DD-r2SCANH with spin-orbit coupling predicts that LiIn₂AsSe₂ (space group I4̄m2) has a computed band-gap energy of 1.63 eV.
DFT-PBEsol predicts that ZrWMo (space group Imma) has a computed band-gap energy of 0.00 eV.